DFT results

Calculations on B6 Sc1 V2 (#191) with DFT (r2SCAN) yield a length of lattice vector a of 5.239 angstrom, a c lattice constant of 3.181 angstrom, a crystallographic density D_x of 4.649 g/cm3, a nearest-neighbor distance averaged over all atoms of 1.920 angstrom and a minimum interatomic distance of 1.699 angstrom.